Task: estimate the DFT-r2SCAN result for TaAu₂Cu in #99.
Answer: unit-cell edge length a 2.871 Å, lattice parameter c 7.791 Å, crystal density 16.51 g/cm^3, average nearest-neighbour interatomic distance 2.736 Å and shortest nearest-neighbor distance 2.677 Å

Task: estimate the DFT-r2SCAN result for In incorporated on the Au sublattice (6-fold site) in YPdAu₄ in #160 (1 in 16).
Answer: unit-cell edge length a 5.487 Å, lattice parameter c 13.25 Å, doped-site bond distance d_avg, averaged over the 6 nearest neighbours 2.708 Å and relative change in volume per atom 0.789 %

Task: estimate the DFT-PBEsol result for Ir substituting for Co (site 5 of 7) in Ru2Co7Cu7 in P3m1 (14.3% Ir).
Answer: unit-cell edge length a 2.561 Å, lattice parameter c 32.77 Å, doped-site bond distance d_avg, averaged over the 12 nearest neighbours 2.609 Å and relative change in volume per atom 2.675 %

Task: estimate the DFT-PBEsol result for MnCo₄Ni₂ in #8.
Answer: unit-cell edge length a 4.221 Å, lattice constant b 2.436 Å, lattice parameter c 14.07 Å, crystal density 9.411 g/cm^3, average nearest-neighbour interatomic distance 2.426 Å and mean interatomic distance between manganese and its 12 nearest neighbouring atoms 2.431 Å

Task: estimate the DFT-r2SCAN result for gamma-Y₂Si₂O₇.
Answer: unit-cell edge length a 4.701 Å, lattice constant b 10.85 Å and lattice parameter c 5.594 Å

Task: estimate the DFT-r2SCAN result for Cd incorporated on the Ag sublattice (next to 6 Ag and 6 Pd) in Pd₄Ag₅ in #139 (1 in 15).
Answer: unit-cell edge length a 8.524 Å, lattice parameter c 4.014 Å, doped-site bond distance d_avg, averaged over the 12 nearest neighbours 2.851 Å and relative change in volume per atom 0.412 %

Task: estimate the r2SCAN+D3(BJ) result for As incorporated on the S sublattice (site 2 of 2) in Pt₃S₂Se₂Te₂ in #156 (1 in 8).
Answer: unit-cell edge length a 3.801 Å, lattice parameter c 15.14 Å, doped-site bond distance d_avg, averaged over the 3 nearest neighbours 2.538 Å and relative change in volume per atom -0.728 %

Task: estimate the DFT-r2SCAN result for Nb5W2 in I4/mmm.
Answer: unit-cell edge length a 3.241 Å, lattice parameter c 23.04 Å, crystal density 11.42 g/cm^3, average nearest-neighbour interatomic distance 2.808 Å and shortest nearest-neighbor distance 2.757 Å